Computed values

* amorphous InGaZnO4 of low density (5.24 g/cm³), Zn atom (neighbours O at 1.93, 1.98 and 2.08 Å; H at 1.60 Å; nearest metal Ga at 2.94 Å; 1.6 Å from the defect) at interstitial H (charge -1; as H on metal; nearest metals Zn at 1.6 Å, Zn at 1.7 Å, Ga at 2.7 Å, Zn at 3.1 Å and In at 3.1 Å): LAK ΔSCF on r2SCAN geometries (remark: not checked against measurements; a learned potential made the glass; usually not the lowest form at this charge; without the cell's charged background, about 0.2 eV higher per unit of positive charge) Zn 2p binding energy relative to the average for zinc in the defect-free film -0.44 eV
* a-InZnO (In:Zn = 1:5), Zn atom (neighbours O at 1.98, 1.99, 1.99 and 2.04 Å; nearest metal Zn at 2.71 Å; 2.05 Å from the defect) at an O vacancy (charge +2; the missing O was bonded to 4 Zn; nearest metals Zn at 1.7 Å, Zn at 2.1 Å, Zn at 2.9 Å, Zn at 2.9 Å and Zn at 3.0 Å): r2SCAN ΔSCF (remark: not checked against measurements; a learned potential made the glass; without the cell's charged background, about 0.2 eV higher per unit of positive charge) Zn 2p binding energy relative to the average for zinc in the defect-free film 0.03 eV
* amorphous Ga-Zn oxide (Ga:Zn = 1:1), Zn atom (with a share of the trapped electrons; neighbours O at 1.98, 1.98 and 2.29 Å; nearest metal Zn at 2.51 Å; 2.93 Å from the defect) at interstitial H (charge -1; as a hydroxyl; nearest metals Ga at 2.3 Å, Zn at 2.5 Å, Zn at 2.8 Å, Zn at 2.9 Å and Zn at 3.0 Å): r2SCAN ΔSCF (remark: not checked against measurements; a learned potential made the glass; metals trap two of the electrons, and in HSE06 such forms are almost never as stable as charge +1; includes a lasting rearrangement of the glass; without the cell's charged background, about 0.2 eV higher per unit of positive charge) Zn 2p binding energy relative to the average for zinc in the defect-free film 0.10 eV
* a-In–Ga–Zn–O with cation ratio In:Ga:Zn = 1:3:6, Zn atom (neighbours O at 1.92, 1.98, 2.15, 2.22 and 2.30 Å; nearest metal Ga at 2.80 Å; 3.67 Å from the defect) at interstitial H (charge +1; as a hydroxyl; nearest metals Zn at 2.4 Å, Ga at 2.4 Å, Ga at 2.5 Å, Ga at 2.5 Å and Zn at 2.6 Å): LAK ΔSCF on r2SCAN geometries (remark: not checked against measurements; a learned potential made the glass; includes a lasting rearrangement of the glass; without the cell's charged background, about 0.2 eV higher per unit of positive charge) Zn 2p binding energy relative to the average for zinc in the defect-free film -0.25 eV
* a-HfO2 on a-InGaZnO4, Zn atom (bonded to 4 O at 1.89 to 2.14 Å; 2.4 Å from the defect's centre; 6.8 Å into the amorphous InGaZnO4 from the interface) at an O vacancy (charge +2; 6.5 Å into the amorphous InGaZnO4 from the interface) in a stack: PBEsol ΔSCF on HSE06 geometries (remark: atoms' shifts narrowly missed their lab check; one small model of the interface) Zn 2p chemical shift relative to the same atom in the absence of the defect 0.88 eV, initial-state contribution to the Zn 2p core-level shift relative to the same atom without the defect 1.12 eV, final-state term of ΔEB(Zn 2p) relative to the same atom in the defect-free model -0.24 eV
* amorphous SiO2 on amorphous InGaZnO4, Zn atom (bonded to 1 H at 1.90 Å and 3 O at 1.91 to 1.99 Å; bonded to the added H; 1.1 Å into the amorphous InGaZnO4 from the interface) at an O vacancy with added H (charge +1; 0.4 Å into the amorphous SiO2 from the interface) in a stack: PBEsol ΔSCF on HSE06 geometries (remark: atoms' shifts narrowly missed their lab check; one small model of the interface) Zn 2p BE shift (reference: mean peak position inside the amorphous InGaZnO4, defect absent) 0.59 eV, Zn 2p initial-state shift with respect to the average binding energy in the interior of the amorphous InGaZnO4 without the defect 0.62 eV, final-state contribution to the Zn 2p core-level shift relative to the mean line inside defect-free amorphous InGaZnO4 -0.03 eV
* amorphous Al2O3 on amorphous InGaZn4O7, Zn atom (bonded to 3 O at 1.86 to 1.92 Å; 1.8 Å from the defect's centre; at the interface) at an O vacancy with added 2 H (charge +4; 0.3 Å into the amorphous InGaZn4O7 from the interface) in a stack: PBEsol ΔSCF on HSE06 geometries (remark: atoms' shifts narrowly missed their lab check; one small model of the interface; includes a wider rearrangement of the stack; atoms move off their sites; the passivant doesn't stay bonded at the defect) Zn 2p chemical shift relative to the same atom in the absence of the defect 1.37 eV, initial-state contribution to the Zn 2p core-level shift relative to the same atom without the defect 1.38 eV, final-state term of ΔEB(Zn 2p) relative to the same atom in the defect-free model -0.01 eV
* a-InZnO (In:Zn = 1:3), Zn atom (with a share of the trapped electrons; neighbours O at 1.95, 1.98 and 2.10 Å; nearest metal Zn at 2.51 Å; 1.63 Å from the defect) at an O vacancy (charge 0; the missing O was bonded to 2 In and 2 Zn; nearest metals Zn at 1.6 Å, In at 2.0 Å, Zn at 2.2 Å, In at 2.6 Å and Zn at 2.7 Å): LAK ΔSCF on r2SCAN geometries (remark: not checked against measurements; a learned potential made the glass; it may ionize in a larger cell) Zn 2p binding energy relative to the average for zinc in the defect-free film -0.28 eV
* ZnO, fluorine on the oxygen site, charge +1, atom: Zn with 3 O at 1.92 to 1.93 Å and 1 F at 2.17 Å, 2.2 Å from the defect: PBEsol ΔSCF on r2SCAN geometries (remark: such values missed their lab check, which had only other elements) EB(Zn 2p) − EB(Zn 2p, perfect crystal) 0.90 eV
* a-In–Ga–Zn–O with cation ratio In:Ga:Zn = 2:2:1, Zn atom (with a share of the trapped electrons; neighbours O at 1.92, 1.96 and 2.33 Å; nearest metal In at 2.61 Å; 2.41 Å from the defect) at interstitial H (charge -1; as a hydroxyl; nearest metals Zn at 2.4 Å, In at 2.7 Å, In at 2.8 Å, Ga at 2.9 Å and In at 3.1 Å): r2SCAN ΔSCF (remark: not checked against measurements; a learned potential made the glass; metals trap two of the electrons, and in HSE06 such forms are almost never as stable as charge +1; without the cell's charged background, about 0.2 eV higher per unit of positive charge) Zn 2p binding energy relative to the average for zinc in the defect-free film -0.28 eV
* a-InZnO (In:Zn = 1:1), Zn atom (neighbours O at 1.97, 1.99, 2.17 and 2.24 Å; H at 1.68 Å; nearest metal Zn at 2.83 Å; 1.68 Å from the defect) at interstitial H (charge -1; as H on metal; nearest metals Zn at 1.7 Å, In at 1.8 Å, Zn at 2.7 Å, Zn at 2.8 Å and Zn at 2.8 Å): r2SCAN ΔSCF (remark: not checked against measurements; a learned potential made the glass; usually not the lowest form at this charge; without the cell's charged background, about 0.2 eV higher per unit of positive charge) Zn 2p binding energy relative to the average for zinc in the defect-free film 0.12 eV
* a-In–Ga–Zn–O with cation ratio In:Ga:Zn = 5:1:6, Zn atom (with a share of the trapped electrons; neighbours O at 1.97, 1.97 and 2.00 Å; nearest metal In at 2.56 Å; 2.48 Å from the defect) at an O vacancy holding one H (charge -1; as H on metal; the missing O was bonded to 2 In and 2 Zn; nearest metals Zn at 1.9 Å, In at 2.1 Å, In at 2.1 Å, Zn at 2.5 Å and In at 3.2 Å): r2SCAN ΔSCF (remark: not checked against measurements; a learned potential made the glass; it may ionize in a larger cell; metals trap two of the electrons, and in HSE06 such forms are almost never as stable as charge +1; without the cell's charged background, about 0.2 eV higher per unit of positive charge) Zn 2p binding energy relative to the average for zinc in the defect-free film 0.00 eV
* amorphous Ga-Zn oxide (Ga:Zn = 5:1), Zn atom (neighbours O at 1.86, 1.94 and 1.95 Å; nearest metal Ga at 3.13 Å; 2.93 Å from the defect) at interstitial H (charge +1; as a hydroxyl; nearest metals Ga at 2.5 Å, Ga at 2.5 Å, Zn at 2.6 Å, Zn at 2.9 Å and Ga at 3.1 Å): r2SCAN ΔSCF (remark: not checked against measurements; a learned potential made the glass; without the cell's charged background, about 0.2 eV higher per unit of positive charge) Zn 2p binding energy relative to the average for zinc in the defect-free film 0.97 eV
* a-In–Ga–Zn–O with cation ratio In:Ga:Zn = 1:1:4, metal with a share of the trapped electrons at interstitial H (charge -1; with two electrons trapped on metals): LAK ΔSCF on r2SCAN geometries (remark: not checked against measurements; a learned potential made the glass; without the cell's charged background, about 0.2 eV higher per unit of positive charge; most sites may ionize in a larger cell; some sites include a lasting rearrangement of the glass; most sites are probably less stable than at charge +1) average Zn 2p binding energy shift for 9 sites occupied by Zn, with respect to the Zn average in the defect-free film -0.18 eV, lower end of the range of Zn 2p binding-energy shifts ΔEb at 9 Zn sites (zero at the Zn mean of the film without defects) -0.72 eV, Zn 2p BE shift vs. the defect-free film's Zn mean (highest of 9 sites occupied by Zn) 0.24 eV
* a-In–Ga–Zn–O with cation ratio In:Ga:Zn = 1:1:2, Zn atom (neighbours O at 1.90, 2.03 and 2.03 Å; H at 1.68 Å; nearest metal In at 2.84 Å; 1.68 Å from the defect) at interstitial H (charge -1; as H on metal; nearest metals Zn at 1.7 Å, In at 2.0 Å, Zn at 2.5 Å, Ga at 3.1 Å and Zn at 3.1 Å): LAK ΔSCF on r2SCAN geometries (remark: not checked against measurements; a learned potential made the glass; usually not the lowest form at this charge; without the cell's charged background, about 0.2 eV higher per unit of positive charge) Zn 2p binding energy relative to the average for zinc in the defect-free film -0.17 eV
* a-HfO2 on a-InGaZn4O7, Zn atom (bonded to 4 O at 1.97 to 2.01 Å; 0.3 Å into the amorphous HfO2 from the interface) in a stack: HSE06 ΔSCF (remark: atoms' shifts narrowly missed their lab check; one small model of the interface; includes this model's interface dipole) Zn 2p BE shift (reference: mean peak position inside the amorphous InGaZn4O7 film) -0.25 eV